Calculated properties

PBEsol gives monoclinic hafnium vanadium manganese silicide (HfVMnSi₂) (C2/m) a theoretical bandgap of 0.00 eV.

HSE06 predicts that a (101̄0) slab of hexagonal BP₂Ti₆ (P6̄2m) (22.6 Å film) has a theoretical bandgap of 0.00 eV.